CrN<sub>3</sub>RuZr (space group I4mm) (lattice fixed to that of HfZrCrN<sub>3</sub>) was studied in DFT (PBE), where its magnetic moment per atom equals 0.54 μB/atom.